Calculated properties

formula & space group & case & theory & result \\
\hline
Au$_3$CuSn$_4$ & C2/m & - & SevenNet-l3i5 (machine-learned potential) & G$_H$ 15.60 GPa; Young's modulus E in the Hill approximation 43.61 GPa; polycrystalline Poisson's ratio ν (Hill average) 0.398; isotropic aggregate V$_P$ 2.985 km/s; polycrystalline shear wave velocity 1.229 km/s; Debye temperature from elastic constants 146.3 K \\
ZrSiC$_2$(11$\bar{2}$0) surface & P6$_3$mc & 5.0 Å thick layer & HSE06@PBE & electron affinity 3.30 eV \\